compound, symmetry, method, shear elastic modulus [GPa], E-modulus [GPa], observed
orthorhombic BaF₂, -, r²SCAN, 21, 56, "BaF2 (Fm-3m): Young's modulus 65.6 GPa; BaF2 (cubic, Fm-3m): shear modulus 25 GPa (293 K, polycrystal average from single-crystal data)"
Y₄BiSe₄, I4/m, r²SCAN, 33, 84, -
AgNiCo₄S₈, F4̄3m, r²SCAN, 38, 103, -
Lu₂Ti₂O₅Se₂, R3m, r²SCAN, 27, 69, -
NaCdAlF₆, P6₃22, r2SCAN+rVV10, 31, 82, -
Mg8Hg6AlRuTe16, Cm, r2SCAN+rVV10, 13, 36, -
Cd6ZnSb2Te4, P21/c, r2SCAN+rVV10, 16, 42, -
Ba₂HfTaO₆, P6₃/mmc, r²SCAN, 85, 216, -
ordered BaGe₁.₅Si₀.₅, R32, r2SCAN+rVV10, 32, 79, -
Cu₂InAlO₄, P2/c, r²SCAN, 60, 160, -
Sr₂LuNbO₆, P2₁/c, r²SCAN, 84, 213, -
RbZn4As3, P4/mmm, r2SCAN+rVV10, 24, 59, -
Sr-åkermanite (Sr2MgSi2O7), P-421m, r2SCAN+rVV10, 49, 125, -
PbZn₆In₈Se₂₀, I4̄, r²SCAN, 19, 48, -
PtTi₁₁O₂₄, Cm, r²SCAN, 65, 176, -
Mo₄GaB₄, P4̄m2, r²SCAN, 180, 446, -